{"compound": "molybdenite (molybdenum disulfide)", "space_group": "No. 194", "system": "at 2 GPa", "method": "rev-vdW-DF2", "H − H(1T) [meV/atom]": -265.5}